Simulation summary

DFT-r2SCAN predicts that monoclinic C10H14N8O4S2 (P21/c) has a r2SCAN band gap without spin-orbit coupling of 4.00 eV.

DFT-r2SCAN predicts that orthorhombic ordered YbGe0.75Si0.25 (Pmm2) has a real part of the relative permittivity at 633 nm of 5.6 and a dielectric loss factor ε″ at 633 nm wavelength of 9.5.

r2SCAN shifted to the HSE06 gap gives orthorhombic Sr2CmO4 (Pbam) a refractive index along the a axis at 589 nm of 2.17, an index of refraction for b-polarized light (589 nm) of 2.62 and a RI at 589 nm (along c) of 2.28.

GW (G0W0@HSE06) gives monoclinic CdSnSbP (Cc) a theoretical band-gap energy of 0.66 eV.

DFT-r2SCAN gives Ir2FeSi (P4/mmm) a reflectivity at 450 nm of 50 %, a reflectivity at 550 nm of 51 %, a reflectivity at 633 nm of 51 % and a reflectivity at 650 nm of 51 %.

DFT-r2SCAN gives hexagonal LaAuGe (P63mc) an E_f of -0.98 eV per atom.

DFT-r2SCAN predicts that orthorhombic Mg2FeCoGe2 (Ibam) has a DOS at the Fermi level of 0.26 per eV per atom.

DFT-r2SCAN gives tetragonal GdCoC (P42/mmc) a reflectivity at 450 nm of 44 %, a reflectivity at 550 nm of 47 %, a reflectivity at 633 nm of 49 % and a reflectivity at 650 nm of 49 %.

DFT-r2SCAN predicts that tetragonal Sr2MgGa4Ge3 (P-4m2) has an E_f of -0.34 eV per atom.

DFT-r2SCAN gives orthorhombic HoPtSi (Pnma) a volume-normalized absorption cross section of a small nanosphere in water (400–700 nm) of 17 μm²/μm³ and a volume-normalized absorption cross section of a small nanosphere in water (700–1350 nm) of 7.8 μm²/μm³.

DFT-r2SCAN predicts that Hf5MnZn4 (P4/mmm) has a real part of the relative permittivity at 633 nm of 7.5 and a dielectric loss factor ε″ at 633 nm wavelength of 26.

DFT-r2SCAN gives TmAuAl (Pnma) a plasma energy ħω_p of 3.69 eV, a root-mean-square Fermi velocity of 4.61 ×10⁵ m/s, a resistivity–mean free path product (ρλ) of 18.2 ×10⁻¹⁶ Ω m², an ωp,min of 2.78 eV, a maximum Drude plasma frequency of 4.74 eV and a product of bulk resistivity and mean free path (ρ0λ) along the optimal axis of 10.8 ×10⁻¹⁶ Ω m².

DFT-r2SCAN gives Sr2YRhO6 (P21/c) a 46 component of the elastic stiffness tensor in Voigt notation of 2.8 GPa.

DFT-r2SCAN gives tetragonal FeIr3 (P4/mmm) a total magnetic moment per atom of 0.00 μB/atom.

r2SCAN+rVV10 gives orthorhombic CaPdBi2 (Cmcm) a shear modulus G of 15.4 GPa, a Young's modulus of 42.8 GPa, a lateral contraction ratio ν of 0.39, a ρ_calc of 9.12 g cm⁻³, a hydrostatic bulk modulus of 65.4 GPa and a Ranganathan–Ostoja-Starzewski anisotropy index of 2.3.

DFT-r2SCAN predicts that HfMn4Pt15 (P4/mmm) has a PDOS(EF) of hafnium 5d orbitals per eV per atom of Hf of 0.27, a PDOS(EF) of manganese 3d orbitals per eV per atom of Mn of 0.19 and a PDOS(EF) of platinum 5d orbitals per eV per atom of Pt of 0.75.

DFT-HSE06 predicts that tetragonal Fr5AgO2Te (P4/mmm) has a theoretical band-gap energy of 1.76 eV.

DFT-r2SCAN predicts that monoclinic Ti2Pd8Sb (C2/m) has a plasma energy ħω_p of 3.07 eV, a root-mean-square Fermi velocity of 3.15 ×10⁵ m/s, a resistivity–mean free path product (ρλ) of 18.1 ×10⁻¹⁶ Ω m², an ωp,min of 2.40 eV, a maximum Drude plasma frequency of 3.69 eV and a product of bulk resistivity and mean free path (ρ0λ) along the optimal axis of 13.5 ×10⁻¹⁶ Ω m².

r2SCAN+U+rVV10 gives monoclinic Ti2VCl6 (C2/m) a Neel temperature of 48 K, a TMF of 126 K, a Curie–Weiss temperature of -178 K, a magnon bandwidth of 38 meV, a largest spin-wave velocity of 16 km s⁻¹ and a slowest spin-wave velocity vsw of 2.2 km s⁻¹.

DFT-r2SCAN predicts that orthorhombic BaCuSn2 (Cmmm) has a DOS at EF with SOC of 0.43 per eV per atom.

DFT-r2SCAN predicts that trigonal Ra3MgTa2O9 (P-3m1) has a theoretical min. direct gap of 4.01 eV and a theoretical electronic band gap Eg with SOC included of 3.80 eV.

DFT-r2SCAN gives trigonal ScPd3In2 (P-3m1) a hyperbolic bandwidth of 0.00 eV and an average interband ε₂ between 800 and 2500 nm of 30.

DFT-r2SCAN gives monoclinic VPd2Pt4 (C2/m) a mean Bader effective charge QB of V of 1.39 e, a mean Bader effective charge QB of Pd of -0.15 e and a mean Bader effective charge QB of Pt of -0.27 e.

DFT-r2SCAN predicts that monoclinic CeU3Np2S6 (C2/m) has a local magnetic moment on Ce of 0.95 μB and a local magnetic moment on Np of 3.68 μB.